r2SCAN+rVV10 gives the reaction WCl5 → WCl4* + Cl* (dissociative adsorption) on bare α-Al2O3(0001) (1.37 nm² cell) (remark: charges from the smooth valence density) a total Bader charge of the atoms that came from the gas, at the transition state of -0.55 e and a total Bader charge of the incoming gas-phase atoms with the products adsorbed of -0.60 e.